Crystal & Space group & System & Functional & Remark & Calculated VBM–CBM gap [eV] & experiment \\
\hline
AgSc$_2$CSn & No. 123 & - & r²SCAN & - & 0.00 & - \\
In$_3$PAsSb & No. 6 & -3.6% [100] uniaxial strain, lateral dimensions fixed & B1WC & - & 0.40 & - \\
CdInBiTe & No. 160 & fixed CdInSbTe cell & HSE06 & - & 0.00 & - \\
IrNiAg$_3$Pt$_2$ & No. 8 & - & HSE06 & - & 0.00 & - \\
Rb2TaSBr5 & I4mm & on the lattice of Cs2TaSBr5 & evGW@r2SCAN & - & 5.03 & - \\
Co$_2$OS & No. 122 & - & HSE06 & not the ground state; doubtful & 0.00 & - \\
Ta3Ru3Pd2 & Pmmm & -1.5% biaxial strain in the (100) plane & MS-PBEl & - & 0.00 & - \\
CaGaAsO & P63mc & +1.5% shear strain between [0001] and [1-100] & PBEsol & - & 1.62 & - \\
ordered TiGe$_{0.5}$Si$_{0.5}$O$_4$ & No. 82 & - & r²SCAN & - & 2.95 & - \\
ZrS$_2$ & No. 227 & - & r2SCANh & - & 1.30 & ZrS2 (1T, P-3m1): band gap 1.68 eV \\
FeCoAl$_2$ & No. 123 & - & LDA & - & 0.00 & - \\
CO$_2$ & No. 9 & - & PBE0 & - & 10.16 & - \\
Mg$_2$Sc$_2$Nb & No. 139 & - & PBEsol+DMFT & - & 0.00 & - \\
SrPtCu$_4$ & No. 187 & - & r²SCAN & - & 0.00 & - \\
InGaPSb & P2221 & +2% biaxial strain in the (001) plane & r²SCAN & - & 0.00 & - \\
C$_{10}$H$_6$Te$_2$ & No. 2 & ε$_{biax}$ = -3.6% in the (001) plane & HSE06+D3 & - & 2.59 & - \\